Computed values

Calculations on a neutral In vacancy in Ca3Pd2In3Ge [P31m] (27-atom cell, from the pure elements) with MACE-MPA-0 (machine-learned potential) yield a defect formation energy of 1.1 eV.
With DFT (r2SCAN), we obtain for a Vac_Zn× center (site 1 of 2) in Zn₃Al [I4/mmm, tetragonal] (32-atom cell, Zn-rich) a defect formation energy of 0.4 eV.
With DFT (PBEsol), we obtain for a Mg_Pt× center (site 1 of 4) in Mg₂ZrPt₉ [P4/mmm, tetragonal] (24-atom cell, from the pure elements) a defect formation energy of 0.6 eV.
Calculations on a Hᵢ× center in Sr₃AlO [Pm3̄m, cubic] (40-atom cell, from the pure elements) with DFT (PBEsol) yield a defect formation energy of -0.7 eV.
With DFT (PBEsol), we obtain for an In_Sr× center (site 1 of 2) in Sr₃ScIn₁₂ [P4/mmm, tetragonal] (32-atom cell, from the pure elements) (remark: doubtful) a defect formation energy of 1.5 eV.
Calculations on a Vac_K× center (next to 6 Bi and 8 K) in K₅AuBi₂ [R3̄m, rhombohedral] (32-atom cell, from the pure elements) with DFT (LDA) (remark: doubtful: it includes the strain energy of another functional's geometry) yield a defect formation energy of 1.2 eV.
Calculations on a Cuᵢ× center in CdHg₂S₃ [C2, monoclinic] (24-atom cell, from the pure elements) with DFT (LDA) (remark: doubtful: it includes the strain energy of another functional's geometry) yield a defect formation energy of 1.0 eV.
With DFT (r2SCAN), we obtain for a neutral Ag-on-Al antisite in Ag6Al [R-3] (28-atom cell, Al-rich) a defect formation energy of 0.2 eV.
Calculations on a Vac_Ga× center (site 1 of 2) in ordered In₀.₂₅Ga₀.₇₅N [Pmm2, orthorhombic] (32-atom cell, from the pure elements) with MACE-MPA-0 (machine-learned potential) yield a defect formation energy of 6.1 eV.
Calculations on a Vac_Sb× center in Ga₄PAs₂Sb [Amm2, orthorhombic] (32-atom cell, from the pure elements) with DFT (PBEsol) yield a defect formation energy of 2.0 eV.
With DFT (LDA), we obtain for a Vac_S× center in Mn₃Sn₂S₂ [R3̄m, rhombohedral] (28-atom cell, from the pure elements) (remark: doubtful: it includes the strain energy of another functional's geometry) a defect formation energy of 3.5 eV.
With hybrid DFT (HSE06), we obtain for a neutral Y-on-V antisite in scheelite-type YVO4 [I41/a] (24-atom cell, from the pure elements) (remark: doubtful: it includes the strain energy of another functional's geometry) a defect formation energy of 3.7 eV.
Calculations on a Vac_O× center (4-fold site) in SrPtO₃ [Cmcm, orthorhombic] (30-atom cell, from the pure elements) with MACE-MPA-0 (machine-learned potential) yield a defect formation energy of 2.7 eV.
With r2SCAN+D3(BJ)-ATM, we obtain for a Bi_La× center in La₂BiSbTe₂ [P4̄m2, tetragonal] (24-atom cell, from the pure elements) a defect formation energy of 4.7 eV.
With SCAN+rVV10, we obtain for a Niᵢ× center in BaNi₄Au₈ [I4/mmm, tetragonal] (26-atom cell, from the pure elements) (remark: doubtful: it includes the strain energy of another functional's geometry) a defect formation energy of 2.1 eV.
Calculations on a neutral Te vacancy (next to 3 Zr) in a sheet of Zr2VTe6 (27-atom cell, from the pure elements) with DFT (r2SCAN) yield a defect formation energy of 1.6 eV.
Calculations on an As_Sb× center (site 1 of 2) in Al₆P₃AsSb₂ [Pm, monoclinic] (24-atom cell, from the pure elements) with PET-OMAD-S (machine-learned potential) yield a defect formation energy of -0.7 eV.
With hybrid DFT (HSE06), we obtain for a Vac_La× center in La₂ScPd₄Si₃ [P4̄m2, tetragonal] (30-atom cell, from the pure elements) (remark: doubtful: it includes the strain energy of another functional's geometry) a defect formation energy of 4.0 eV.
With hybrid DFT (HSE06), we obtain for a Ge_Pd× center (site 3 of 3) in RuPd₅GeSi₂ [Amm2, orthorhombic] (36-atom cell, from the pure elements) (remark: doubtful: it includes the strain energy of another functional's geometry) a defect formation energy of 0.5 eV.
With DFT (PBEsol), we obtain for a Vac_W× center (site 2 of 2) in Ta₄W₃Ru [Pmmm, orthorhombic] (32-atom cell, from the pure elements) a defect formation energy of 3.0 eV.
Calculations on a Vac_S× center (site 1 of 8) in ordered Cd₀.₇₅Hg₀.₂₅S [P1, triclinic] (32-atom cell, from the pure elements) with PET-OMat-S (machine-learned potential) yield a defect formation energy of 1.5 eV.
With DFT (PBEsol), we obtain for a neutral Ge-on-Te antisite (site 2 of 3) in SnGeSeTe [P3m1] (48-atom cell, from the pure elements) (remark: doubtful) a defect formation energy of 1.2 eV.
With r2SCAN+rVV10, we obtain for a Cᵢ× center in BaCo₂B₂ [I4/mmm, tetragonal] (25-atom cell, from the pure elements) a defect formation energy of 0.9 eV.
Calculations on a Mg_Sc× center in Mg₇Sc [I4/mmm, tetragonal] (72-atom cell, Mg-rich) with AM05 (remark: doubtful: it includes the strain energy of another functional's geometry) yield a defect formation energy of 0.3 eV.